rhombohedral Nb$_6$Cu$_7$ (space group R$\bar{3}$m, #166)
functional: PET-MAD-S 1.6 (machine-learned potential)
elastic constant C44: 62.11 GPa
Poisson's ratio (Hill average): 0.316
longitudinal speed of sound in a polycrystal: 5.348 km/s
transverse speed of sound in a polycrystal: 2.776 km/s
elastic Debye temperature: 379.6 K

CsRbSe (space group P4/nmm)
functional: r²SCAN
elastic constant C44: 5.08 GPa
Poisson's ratio (Hill average): 0.321
longitudinal speed of sound in a polycrystal: 2.506 km/s
transverse speed of sound in a polycrystal: 1.287 km/s
elastic Debye temperature: 119.1 K

TaW4Mo4 (space group I4/mmm)
functional: EAM (force field)
elastic constant C44: 127.3 GPa
Poisson's ratio (Hill average): 0.298
longitudinal speed of sound in a polycrystal: 5.445 km/s
transverse speed of sound in a polycrystal: 2.921 km/s
elastic Debye temperature: 385.2 K

rhombohedral CdIn$_4$Sb$_4$S (space group R3m, #160)
functional: GGA-PBEsol
elastic constant C44: 17.15 GPa
Poisson's ratio (Hill average): 0.306
longitudinal speed of sound in a polycrystal: 3.555 km/s
transverse speed of sound in a polycrystal: 1.881 km/s
elastic Debye temperature: 195.6 K

trigonal SrCaAu$_2$Ga$_2$ (space group P$\bar{3}$m1, #164)
functional: PET-MAD-S 1.6 (machine-learned potential)
elastic constant C44: 25.60 GPa
Poisson's ratio (Hill average): 0.316
longitudinal speed of sound in a polycrystal: 3.152 km/s
transverse speed of sound in a polycrystal: 1.634 km/s
elastic Debye temperature: 190.2 K

tetragonal ordered Hg$_{0.5}$Zn$_{0.5}$Se (space group I$\bar{4}$2d, #122)
functional: Stillinger-Weber (force field)
elastic constant C44: 28.80 GPa
Poisson's ratio (Hill average): 0.329
longitudinal speed of sound in a polycrystal: 3.571 km/s
transverse speed of sound in a polycrystal: 1.804 km/s
elastic Debye temperature: 205.0 K

Cu5O8 (space group F-43m)
functional: r²SCAN
remark: doubtful
elastic constant C44: 52.57 GPa
largest spin moment on one atom: 0.736 μB
Poisson's ratio (Hill average): 0.371
longitudinal speed of sound in a polycrystal: 5.797 km/s
transverse speed of sound in a polycrystal: 2.625 km/s
elastic Debye temperature: 402.8 K

BeAg2SnS4 (space group I-42m)
functional: PET-OMat-S (machine-learned potential)
elastic constant C44: 30.05 GPa
Poisson's ratio (Hill average): 0.324
longitudinal speed of sound in a polycrystal: 4.469 km/s
transverse speed of sound in a polycrystal: 2.281 km/s
elastic Debye temperature: 273.5 K

hexagonal Ti$_2$PtAl$_3$ (space group P6$_3$/mmc, #194)
functional: EAM (force field)
remark: doubtful: it relaxed to a cell whose proportions differ from the given one's by over 8%
elastic constant C44: 17.46 GPa
Poisson's ratio (Hill average): 0.400
longitudinal speed of sound in a polycrystal: 4.532 km/s
transverse speed of sound in a polycrystal: 1.853 km/s
elastic Debye temperature: 244.9 K

tetragonal hafnium germanate (HfGeO$_4$) (space group I4$_1$/amd, #141)
functional: SevenNet-l3i5 (machine-learned potential)
elastic constant C44: 83.86 GPa
highest zone-centre vibration of the computed cell: 866.7 cm⁻¹
Poisson's ratio (Hill average): 0.311
longitudinal speed of sound in a polycrystal: 6.587 km/s
transverse speed of sound in a polycrystal: 3.450 km/s
elastic Debye temperature: 504.3 K

rhombohedral AgAu$_3$In$_4$O$_8$ (space group R$\bar{3}$m, #166)
functional: SevenNet-l3i5+D3(BJ) (machine-learned potential)
elastic constant C44: 17.86 GPa
highest zone-centre vibration of the computed cell: 592.3 cm⁻¹
energy of mixing from AgInO2 and AuInO2 in the R-3m structure: -8.393 meV/atom
Poisson's ratio (Hill average): 0.385
longitudinal speed of sound in a polycrystal: 4.360 km/s
transverse speed of sound in a polycrystal: 1.887 km/s

TiPdNiAl (space group F-43m)
functional: GGA-PBEsol
elastic constant C44: 78.03 GPa
Poisson's ratio (Hill average): 0.381
longitudinal speed of sound in a polycrystal: 5.700 km/s
transverse speed of sound in a polycrystal: 2.500 km/s
elastic Debye temperature: 351.8 K

hexagonal Ta$_3$S$_4$ (space group P6$_3$/m, #176)
functional: PET-OMat-S (machine-learned potential)
elastic constant C44: 61.64 GPa
Poisson's ratio (Hill average): 0.259
longitudinal speed of sound in a polycrystal: 4.520 km/s
transverse speed of sound in a polycrystal: 2.579 km/s
elastic Debye temperature: 317.7 K

tetragonal TaMo$_2$C$_2$ (space group P4/mbm, #127)
functional: PET-MAD-S 1.6 (machine-learned potential)
elastic constant C44: 89.83 GPa
highest zone-centre vibration of the computed cell: 549.2 cm⁻¹
Poisson's ratio (Hill average): 0.354

hexagonal Sc$_3$PdCu$_2$Zn$_3$ (space group P$\bar{6}$2m, #189)
functional: SevenNet-0 (machine-learned potential)
elastic constant C44: 28.72 GPa
highest zone-centre vibration of the computed cell: 185.9 cm⁻¹
Poisson's ratio (Hill average): 0.396
longitudinal speed of sound in a polycrystal: 4.489 km/s
transverse speed of sound in a polycrystal: 1.863 km/s
elastic Debye temperature: 244.9 K

rhombohedral Pb$_7$S$_6$Te (space group R$\bar{3}$m, #166)
functional: PET-MAD-S 1.6 (machine-learned potential)
elastic constant C44: 40.53 GPa
Poisson's ratio (Hill average): 0.291